Simulation summary

Q: What does GGA-PBEsol give for MgCd2Zn3S6 in No. 156 (P3m1 site ordering, fraction of unlike pairs = 29%)?
A: The energy relative to the P3m1 order with 14% unlike pairs is 1.406 meV/atom.

Task: estimate the TM result for NbMoSiC3 in No. 156 (P3m1 site ordering, fraction of unlike pairs = 21%) (remark: doubtful: it includes the strain energy of another functional's geometry).
Answer: energy relative to the P3m1 order with 14% unlike pairs 3.093 meV/atom